Calculated properties

Q: What does r2SCAN+rVV10 give for amorphous Si0.77B0.23O1.89 (remark: a learned potential made the glass)?
A: The harmonic heat capacity (500 K) is 1.01 J/(g K) and the harmonic heat capacity (600 K) is 1.08 J/(g K).

Task: estimate the r2SCAN+rVV10 result for amorphous Sn0.6Ga0.31W0.09O1.94 (remark: a learned potential made the glass).
Answer: harmonic heat capacity (500 K) 0.461 J/(g K) and harmonic heat capacity (600 K) 0.478 J/(g K)

Q: What does r2SCAN+rVV10 give for amorphous Si-B (11 at.% B, balance Si, mass density 2.244 g cm⁻³) (remark: a learned potential made the glass)?
A: The harmonic heat capacity (100 K) is 0.303 J/(g K), the harmonic heat capacity (150 K) is 0.478 J/(g K), the harmonic heat capacity (200 K) is 0.607 J/(g K), the harmonic heat capacity (250 K) is 0.695 J/(g K), the harmonic heat capacity (300 K) is 0.756 J/(g K) and the harmonic heat capacity (400 K) is 0.830 J/(g K).

Task: estimate the r2SCAN result for amorphous W30Ni25P25Ta20 (remark: a learned potential made the glass).
Answer: harmonic heat capacity (100 K) 0.127 J/(g K), harmonic heat capacity (150 K) 0.162 J/(g K), harmonic heat capacity (200 K) 0.182 J/(g K), harmonic heat capacity (250 K) 0.194 J/(g K), harmonic heat capacity (300 K) 0.201 J/(g K) and harmonic heat capacity (400 K) 0.208 J/(g K)

Task: estimate the r2SCAN result for amorphous Co62Zr17Fe14Ni7 (remark: a learned potential made the glass).
Answer: harmonic heat capacity (500 K) 0.380 J/(g K) and harmonic heat capacity (600 K) 0.383 J/(g K)

Task: estimate the r2SCAN+rVV10 result for amorphous In0.77Si0.17Ge0.06O1.61 (remark: a learned potential made the glass).
Answer: harmonic heat capacity (100 K) 0.177 J/(g K), harmonic heat capacity (150 K) 0.255 J/(g K), harmonic heat capacity (200 K) 0.316 J/(g K), harmonic heat capacity (250 K) 0.362 J/(g K), harmonic heat capacity (300 K) 0.396 J/(g K) and harmonic heat capacity (400 K) 0.441 J/(g K)

Task: estimate the r2SCAN result for amorphous Zr0.54Ti0.24Ni0.22 (remark: a learned potential made the glass).
Answer: harmonic heat capacity (500 K) 0.332 J/(g K) and harmonic heat capacity (600 K) 0.334 J/(g K)

Task: estimate the r2SCAN+rVV10 result for amorphous Y38Zn36Si26 oxide (remark: a learned potential made the glass).
Answer: harmonic heat capacity (100 K) 0.224 J/(g K), harmonic heat capacity (150 K) 0.329 J/(g K), harmonic heat capacity (200 K) 0.408 J/(g K), harmonic heat capacity (250 K) 0.467 J/(g K), harmonic heat capacity (300 K) 0.512 J/(g K) and harmonic heat capacity (400 K) 0.572 J/(g K)

Q: What does r2SCAN+rVV10 give for amorphous Si0.5B0.44P0.06O1.81 (remark: a learned potential made the glass)?
A: The harmonic heat capacity (500 K) is 1.05 J/(g K) and the harmonic heat capacity (600 K) is 1.13 J/(g K).

Q: What does r2SCAN+rVV10 give for amorphous Se0.55Sb0.4S0.05 (remark: a learned potential made the glass)?
A: The harmonic heat capacity (500 K) is 0.263 J/(g K) and the harmonic heat capacity (600 K) is 0.264 J/(g K).

Q: What does r2SCAN+rVV10 give for amorphous Sn0.38In0.35Si0.27O1.82 (remark: a learned potential made the glass)?
A: The harmonic heat capacity (100 K) is 0.174 J/(g K), the harmonic heat capacity (150 K) is 0.258 J/(g K), the harmonic heat capacity (200 K) is 0.324 J/(g K), the harmonic heat capacity (250 K) is 0.375 J/(g K), the harmonic heat capacity (300 K) is 0.414 J/(g K) and the harmonic heat capacity (400 K) is 0.467 J/(g K).

Q: What does r2SCAN+rVV10 give for amorphous La0.53Zr0.4Ge0.07O1.73 (remark: a learned potential made the glass)?
A: The harmonic heat capacity (100 K) is 0.176 J/(g K), the harmonic heat capacity (150 K) is 0.256 J/(g K), the harmonic heat capacity (200 K) is 0.315 J/(g K), the harmonic heat capacity (250 K) is 0.355 J/(g K), the harmonic heat capacity (300 K) is 0.383 J/(g K) and the harmonic heat capacity (400 K) is 0.418 J/(g K).

Task: estimate the r2SCAN+rVV10 result for amorphous Al0.52Ca0.35Si0.13O1.39 (remark: a learned potential made the glass).
Answer: harmonic heat capacity (100 K) 0.277 J/(g K), harmonic heat capacity (150 K) 0.439 J/(g K), harmonic heat capacity (200 K) 0.571 J/(g K), harmonic heat capacity (250 K) 0.675 J/(g K), harmonic heat capacity (300 K) 0.756 J/(g K) and harmonic heat capacity (400 K) 0.868 J/(g K)

Task: estimate the r2SCAN+rVV10 result for amorphous lanthanum hafnium oxynitride (La0.58Hf0.42O1.041N0.446) (remark: a learned potential made the glass).
Answer: harmonic heat capacity (500 K) 0.320 J/(g K) and harmonic heat capacity (600 K) 0.328 J/(g K)

Q: What does r2SCAN+rVV10 give for amorphous silicon calcium boron yttrium oxynitride (Si0.5Ca0.27B0.14Y0.09O0.824N0.527) (remark: a learned potential made the glass)?
A: The harmonic heat capacity (100 K) is 0.248 J/(g K), the harmonic heat capacity (150 K) is 0.390 J/(g K), the harmonic heat capacity (200 K) is 0.505 J/(g K), the harmonic heat capacity (250 K) is 0.600 J/(g K), the harmonic heat capacity (300 K) is 0.677 J/(g K) and the harmonic heat capacity (400 K) is 0.790 J/(g K).

Task: estimate the r2SCAN+rVV10 result for amorphous silicon-carbon-hydrogen (31 at.% Si, 60 at.% C and 9 at.% H, mass density 2.423 g cm⁻³) (remark: a learned potential made the glass).
Answer: harmonic heat capacity (500 K) 1.11 J/(g K) and harmonic heat capacity (600 K) 1.21 J/(g K)

Task: estimate the r2SCAN+rVV10 result for amorphous Zn0.36Sn0.31In0.2W0.13O1.67 (remark: a learned potential made the glass).
Answer: harmonic heat capacity (100 K) 0.174 J/(g K), harmonic heat capacity (150 K) 0.250 J/(g K), harmonic heat capacity (200 K) 0.308 J/(g K), harmonic heat capacity (250 K) 0.351 J/(g K), harmonic heat capacity (300 K) 0.382 J/(g K) and harmonic heat capacity (400 K) 0.423 J/(g K)

Task: estimate the r2SCAN+rVV10 result for amorphous Pb48Te52 oxide (remark: a learned potential made the glass).
Answer: harmonic heat capacity (100 K) 0.161 J/(g K), harmonic heat capacity (150 K) 0.204 J/(g K), harmonic heat capacity (200 K) 0.235 J/(g K), harmonic heat capacity (250 K) 0.257 J/(g K), harmonic heat capacity (300 K) 0.273 J/(g K) and harmonic heat capacity (400 K) 0.294 J/(g K)

Task: estimate the r2SCAN+rVV10 result for amorphous B0.66K0.18Si0.16O1.4 (remark: a learned potential made the glass).
Answer: harmonic heat capacity (500 K) 1.08 J/(g K) and harmonic heat capacity (600 K) 1.17 J/(g K)

Q: What does r2SCAN+rVV10 give for amorphous Ge0.44Se0.36Sb0.2 (remark: a learned potential made the glass)?
A: The harmonic heat capacity (500 K) is 0.289 J/(g K) and the harmonic heat capacity (600 K) is 0.291 J/(g K).

Q: What does r2SCAN+rVV10 give for amorphous Ta0.59Lu0.22Si0.19O2.19 (remark: a learned potential made the glass)?
A: The harmonic heat capacity (500 K) is 0.370 J/(g K) and the harmonic heat capacity (600 K) is 0.385 J/(g K).

Q: What does r2SCAN+rVV10 give for amorphous silicon-nitrogen-hydrogen (84 at.% Si, 8 at.% N and 8 at.% H, mass density 2.337 g cm⁻³) (remark: a learned potential made the glass)?
A: The harmonic heat capacity (100 K) is 0.290 J/(g K), the harmonic heat capacity (150 K) is 0.460 J/(g K), the harmonic heat capacity (200 K) is 0.590 J/(g K), the harmonic heat capacity (250 K) is 0.683 J/(g K), the harmonic heat capacity (300 K) is 0.749 J/(g K) and the harmonic heat capacity (400 K) is 0.833 J/(g K).

Q: What does r2SCAN+rVV10 give for amorphous Ba0.38B0.31Si0.31O1.47 (remark: a learned potential made the glass)?
A: The harmonic heat capacity (500 K) is 0.569 J/(g K) and the harmonic heat capacity (600 K) is 0.600 J/(g K).

Q: What does r2SCAN+rVV10 give for a-(ZrO₂)₀.₆₇₅(Bi₂O₃)₀.₃₂₅ (remark: a learned potential made the glass)?
A: The harmonic heat capacity (100 K) is 0.147 J/(g K), the harmonic heat capacity (150 K) is 0.210 J/(g K), the harmonic heat capacity (200 K) is 0.256 J/(g K), the harmonic heat capacity (250 K) is 0.289 J/(g K), the harmonic heat capacity (300 K) is 0.312 J/(g K) and the harmonic heat capacity (400 K) is 0.340 J/(g K).